Simulation summary

Within harmonic transition-state theory on RPBE//rev-vdW-DF2, the reaction NiCp(NO)* → Ni(NO)* + (Cp)* on Al/Ni-terminated NiAl(110) precovered with 2.1 CH3CH(CH2)CH3 per nm² (slab area 0.94 × 10⁻¹⁴ cm² per cell) (remark: a lower path may have been missed; DFT didn't follow the whole path; may be too fast, as any rise to the separated fragments isn't counted) is found to have a base-10 logarithm of the forward reaction rate constant in s⁻¹ at 200 °C of -14.4, a base-10 logarithm of the forward reaction rate constant in s⁻¹ at 300 °C of -9.5, a base-10 logarithm of the forward reaction rate constant in s⁻¹ at 400 °C of -6.1 and a common logarithm of the reaction probability per surface collision from the gas phase at 300 °C, layer blocking not included of -25.4. the surface reaction Al(CH₃)₃* → Al(CH₃)₂* + CH₃* on the (0001) facet of Ru precovered with 2.5 acac nm⁻² (1.59 nm² cell, acac: acetylacetonate) was studied in harmonic transition-state theory on rev-vdW-DF2 (remark: this method missed its lab check on clean surfaces' barriers; an adsorbed state may be short-lived; the barrier may be too low, as DFT didn't follow the whole path; the saddle is mainly another motion than the bond's breaking; may be too fast, as any rise to the separated fragments isn't counted), where its base-10 logarithm of the forward reaction rate constant in s⁻¹ at 200 °C equals 9.3, its base-10 logarithm of the forward reaction rate constant in s⁻¹ at 300 °C equals 9.8 and its base-10 logarithm of the forward reaction rate constant in s⁻¹ at 400 °C equals 10.2. the reaction Hf(CH3O)(MeCp)2(NH)* → Hf(CH3O)(MeCp)2* + NH* on Hf/N-terminated HfN(100) was studied in harmonic transition-state theory on rev-vdW-DF2 (remark: this method missed its lab check on barriers), where its base-10 logarithm of the forward reaction rate constant in s⁻¹ at 200 °C equals -2.0, its base-10 logarithm of the forward reaction rate constant in s⁻¹ at 300 °C equals 0.4, its base-10 logarithm of the forward reaction rate constant in s⁻¹ at 400 °C equals 2.0 and its 300 °C reverse rate constant per site at unit coverages, log10(k/s⁻¹) equals 10.5. the reaction HfBr2* → HfBr* + Br* on Si-terminated HfSi(210) (axes b < c < a) was studied in harmonic transition-state theory on r2SCAN+rVV10//rev-vdW-DF2 (remark: the same calculation in rev-vdW-DF2 missed its lab check on barriers), where its base-10 logarithm of the forward reaction rate constant in s⁻¹ at 200 °C equals -0.6, its base-10 logarithm of the forward reaction rate constant in s⁻¹ at 300 °C equals 1.7, its base-10 logarithm of the forward reaction rate constant in s⁻¹ at 400 °C equals 3.4 and its 300 °C reverse rate constant per site at unit coverages, log10(k/s⁻¹) equals 11.9. Al(CH₃CH(CH₂)CH₃)* decomposition to Al* and CH₃CH(CH₂)CH₃* on aluminum-terminated Ni₂Al₃(101̄1) was studied in harmonic transition-state theory on optB88-vdW//rev-vdW-DF2 (remark: the same calculation in rev-vdW-DF2 missed its lab check on barriers), where its base-10 logarithm of the forward reaction rate constant in s⁻¹ at 200 °C equals 3.2, its base-10 logarithm of the forward reaction rate constant in s⁻¹ at 300 °C equals 4.9, its base-10 logarithm of the forward reaction rate constant in s⁻¹ at 400 °C equals 6.1 and its 300 °C reverse rate constant per site at unit coverages, log10(k/s⁻¹) equals 2.6. Within harmonic transition-state theory on rev-vdW-DF2, the reaction CH3NC* → CH3N* + C* on Sc/Si-terminated ScSi(010) (axes c < a < b) (remark: this method missed its lab check on barriers) is found to have a base-10 logarithm of the forward reaction rate constant in s⁻¹ at 200 °C of 0.1, a base-10 logarithm of the forward reaction rate constant in s⁻¹ at 300 °C of 2.3, a base-10 logarithm of the forward reaction rate constant in s⁻¹ at 400 °C of 3.8 and a 300 °C reverse rate constant per site at unit coverages, log10(k/s⁻¹) of 7.2. Within harmonic transition-state theory on RPBE//rev-vdW-DF2, the reaction NO* → N* + O* on Al/Cu-terminated η2-CuAl(001) (axes b < c < a) is found to have a base-10 logarithm of the forward reaction rate constant in s⁻¹ at 200 °C of 11.1, a base-10 logarithm of the forward reaction rate constant in s⁻¹ at 300 °C of 11.5, a base-10 logarithm of the forward reaction rate constant in s⁻¹ at 400 °C of 11.7 and a 300 °C reverse rate constant per site at unit coverages, log10(k/s⁻¹) of -10.3. the reaction Al(acac)I* → Al(acac)* + I* on Al/Cu-terminated θ-CuAl2(101) (acac: acetylacetonate) was studied in harmonic transition-state theory on optB88-vdW//rev-vdW-DF2 (remark: the same calculation in rev-vdW-DF2 missed its lab check on barriers), where its base-10 logarithm of the forward reaction rate constant in s⁻¹ at 200 °C equals 8.7, its base-10 logarithm of the forward reaction rate constant in s⁻¹ at 300 °C equals 9.7, its base-10 logarithm of the forward reaction rate constant in s⁻¹ at 400 °C equals 10.4 and its 300 °C reverse rate constant per site at unit coverages, log10(k/s⁻¹) equals 13.1. HCOOH* → CHOH* + O* on Ir(211) precovered with 12.8 F/nm² (slab area 1.09 × 10⁻¹⁴ cm² per cell) was studied in harmonic transition-state theory on r2SCAN+rVV10//rev-vdW-DF2 (remark: the same calculation in rev-vdW-DF2 missed its lab check on clean surfaces' barriers; the layer rearranges into a higher form than its reference, and a lower one may exist; the barrier may be too low, as DFT didn't follow the whole path), where its base-10 logarithm of the forward reaction rate constant in s⁻¹ at 200 °C equals -11.9, its base-10 logarithm of the forward reaction rate constant in s⁻¹ at 300 °C equals -7.7, its base-10 logarithm of the forward reaction rate constant in s⁻¹ at 400 °C equals -4.7, its 300 °C reverse rate constant per site at unit coverages, log10(k/s⁻¹) equals -0.2 and its common logarithm of the reaction probability per surface collision from the gas phase at 300 °C, layer blocking not included equals -13.4. Within harmonic transition-state theory on rev-vdW-DF2, the reaction Ti(CH3)Cl3* → Ti(CH2)Cl3* + H* on Al-terminated γ-TiAl(110) precovered with 6.6 C2H5 per nm² (slab area 1.37 × 10⁻¹⁴ cm² per cell) (remark: this method missed its lab check on clean surfaces' barriers; the surface itself rearranges; an adsorbed state may be short-lived; the layer rearranges into a higher form than its reference, and a lower one may exist; may include a further rebuilding of the surface; may be too fast, as any rise to the separated fragments isn't counted) is found to have a base-10 logarithm of the forward reaction rate constant in s⁻¹ at 200 °C of -15.9, a base-10 logarithm of the forward reaction rate constant in s⁻¹ at 300 °C of -11.1 and a base-10 logarithm of the forward reaction rate constant in s⁻¹ at 400 °C of -7.7. Within harmonic transition-state theory on r2SCAN+rVV10//rev-vdW-DF2, the reaction SiCl4* → SiCl3* + Cl* on Si-terminated PtSi(011) (axes b < a < c) precovered with 5.1 F per nm² (1.58 nm² cell) (remark: the same calculation in rev-vdW-DF2 missed its lab check on clean surfaces' barriers; the surface itself rearranges; the layer rearranges into a higher form than its reference, and a lower one may exist; may be too fast, as any rise to the separated fragments isn't counted) is found to have a base-10 logarithm of the forward reaction rate constant in s⁻¹ at 200 °C of -10.3, a base-10 logarithm of the forward reaction rate constant in s⁻¹ at 300 °C of -6.3, a base-10 logarithm of the forward reaction rate constant in s⁻¹ at 400 °C of -3.6 and a common logarithm of the reaction probability per surface collision from the gas phase at 300 °C, layer blocking not included of -18.6. Within harmonic transition-state theory on optB88-vdW//rev-vdW-DF2, the reaction SiH4* → SiH3* + H* on Si-terminated CoSi2(111) precovered with 2.7 Me-amd per nm² (1.49 nm² cell, Me-amd: N,N'-dimethylacetamidinate) (remark: the same calculation in rev-vdW-DF2 missed its lab check on clean surfaces' barriers; the layer rearranges into a lower form than its reference; the layer has a lower arrangement that the search missed; counts from the reactant's rearranged layer) is found to have a base-10 logarithm of the forward reaction rate constant in s⁻¹ at 200 °C of 1.6, a base-10 logarithm of the forward reaction rate constant in s⁻¹ at 300 °C of 3.3, a base-10 logarithm of the forward reaction rate constant in s⁻¹ at 400 °C of 4.5 and a 300 °C reverse rate constant per site at unit coverages, log10(k/s⁻¹) of -3.3. Within harmonic transition-state theory on r2SCAN+rVV10//rev-vdW-DF2, the acac-release step BH₂OC(CH₃)(CHC(CH₃)(O))* ⟶ acac* + BH₂* at the Rh(100) surface (acac: acetylacetonate) (remark: the same calculation in rev-vdW-DF2 missed its lab check on barriers; a lower, chelated state may have been missed; further bonds break past the saddle) is found to have a base-10 logarithm of the forward reaction rate constant in s⁻¹ at 200 °C of 5.1, a base-10 logarithm of the forward reaction rate constant in s⁻¹ at 300 °C of 6.5 and a base-10 logarithm of the forward reaction rate constant in s⁻¹ at 400 °C of 7.5. Within harmonic transition-state theory on r2SCAN+rVV10//rev-vdW-DF2, the reaction SiI* + H* → HI* + Si* on Mo/Si-terminated tetragonal MoSi2(110) (remark: the same calculation in rev-vdW-DF2 missed its lab check on barriers; no saddle was found on the path) is found to have a log10 of the forward rate constant in site⁻¹ s⁻¹ at 200 °C and unit coverages of -3.7, a log10 of the forward rate constant in site⁻¹ s⁻¹ at 300 °C and unit coverages of -0.6, a log10 of the forward rate constant in site⁻¹ s⁻¹ at 400 °C and unit coverages of 1.6 and a 300 °C reverse rate constant per site at unit coverages, log10(k/s⁻¹) of 6.6. Within harmonic transition-state theory on r2SCAN+rVV10//rev-vdW-DF2, the reaction Ti(N(CH3)2)2Cl2* + H* → Ti(N(CH3)2)2Cl* + HCl* on Si-terminated C49-TiSi2(021) (axes a < c < b) (remark: the same calculation in rev-vdW-DF2 missed its lab check on barriers) is found to have a log10 of the forward rate constant in site⁻¹ s⁻¹ at 200 °C and unit coverages of -4.1, a log10 of the forward rate constant in site⁻¹ s⁻¹ at 300 °C and unit coverages of -1.2, a log10 of the forward rate constant in site⁻¹ s⁻¹ at 400 °C and unit coverages of 0.9 and a 300 °C reverse rate constant per site at unit coverages, log10(k/s⁻¹) of 9.8. Within harmonic transition-state theory on rev-vdW-DF2, the dissociation of adsorbed CH₃N(C)CH₂CH(CH₃)O into adsorbed CH₃N(C)CH₂C(CH₃)O and H on Ni(111) (remark: this method missed its lab check on barriers) is found to have a base-10 logarithm of the forward reaction rate constant in s⁻¹ at 200 °C of 4.2, a base-10 logarithm of the forward reaction rate constant in s⁻¹ at 300 °C of 5.9, a base-10 logarithm of the forward reaction rate constant in s⁻¹ at 400 °C of 7.1 and a 300 °C reverse rate constant per site at unit coverages, log10(k/s⁻¹) of 7.4. Within harmonic transition-state theory on RPBE//rev-vdW-DF2, the reaction Ni(CH2CHCH2)(Cp)* → Ni(cyclo[CCHCHCHCH])(CH2CHCH2)* + H* on Si-terminated NiSi2(111) precovered with 5.2 CH2CHCH2 per nm² (slab area 1.15 × 10⁻¹⁴ cm² per cell) (remark: the surface itself rearranges; the layer rearranges into a lower form than its reference; the layer has a lower arrangement that the search missed; the saddle has no imaginary mode on a rigid slab; counts from the reactant's rearranged layer; the search may have missed a lower arrangement of the layer; a lower path may have been missed; may be too fast, as any rise to the separated fragments isn't counted; the reactant is unbound in this method, so this means little) is found to have a base-10 logarithm of the forward reaction rate constant in s⁻¹ at 200 °C of -17.7, a base-10 logarithm of the forward reaction rate constant in s⁻¹ at 300 °C of -12.6 and a base-10 logarithm of the forward reaction rate constant in s⁻¹ at 400 °C of -8.9. Within harmonic transition-state theory on RPBE//rev-vdW-DF2, the reaction Mo(CH2CHCH2)Cp(CO)2* → MoCp(CO)2* + CH2CHCH2* on Mo(321) precovered with 6.6 CO per nm² (slab area 1.67 × 10⁻¹⁴ cm² per cell) (remark: an adsorbate's ring lies on the surface, and has nearly left its metal; the barrier may be far too high, as the path may not begin at the reactant's lowest pose; the saddle is mainly another motion than the bond's breaking; may be too fast, as any rise to the separated fragments isn't counted) is found to have a base-10 logarithm of the forward reaction rate constant in s⁻¹ at 200 °C of 6.7, a base-10 logarithm of the forward reaction rate constant in s⁻¹ at 300 °C of 7.9 and a base-10 logarithm of the forward reaction rate constant in s⁻¹ at 400 °C of 8.7. Within harmonic transition-state theory on rev-vdW-DF2, the surface reaction cyclo[CH(SiH)CHCHCHCH]* → (C5H5)* + SiH* over the Si-terminated (110) plane of Mo₅Si₃ (remark: this method missed its lab check on barriers) is found to have a base-10 logarithm of the forward reaction rate constant in s⁻¹ at 200 °C of 3.7, a base-10 logarithm of the forward reaction rate constant in s⁻¹ at 300 °C of 5.3, a base-10 logarithm of the forward reaction rate constant in s⁻¹ at 400 °C of 6.5 and a 300 °C reverse rate constant per site at unit coverages, log10(k/s⁻¹) of 6.9. the reaction Mo(C6H6)2* → Mo(cyclo[CCHCHCHCHCH])(C6H6)* + H* on Mo/N-terminated β-Mo2N(001) was studied in harmonic transition-state theory on r2SCAN+rVV10//rev-vdW-DF2 (remark: the same calculation in rev-vdW-DF2 missed its lab check on barriers; an adsorbed state has a lower form, perhaps behind a barrier), where its base-10 logarithm of the forward reaction rate constant in s⁻¹ at 200 °C equals 11.1, its base-10 logarithm of the forward reaction rate constant in s⁻¹ at 300 °C equals 11.5 and its base-10 logarithm of the forward reaction rate constant in s⁻¹ at 400 °C equals 11.7. Si₂Cl₆* dissociation to SiCl₂SiCl₃* + Cl* on the (101̄2) face of Si-terminated NbSi₂ carrying 6.5 CH₃ per nm² (slab area 1.53 × 10⁻¹⁴ cm² per cell) was studied in harmonic transition-state theory on r2SCAN+rVV10//rev-vdW-DF2 (remark: the same calculation in rev-vdW-DF2 missed its lab check on clean surfaces' barriers; the surface itself rearranges; the layer rearranges into a higher form than its reference, and a lower one may exist; may include a further rebuilding of the surface; no saddle, and the path may rise further; may be too fast, as any rise to the separated fragments isn't counted), where its base-10 logarithm of the forward reaction rate constant in s⁻¹ at 200 °C equals -9.2, its base-10 logarithm of the forward reaction rate constant in s⁻¹ at 300 °C equals -5.6 and its base-10 logarithm of the forward reaction rate constant in s⁻¹ at 400 °C equals -3.1.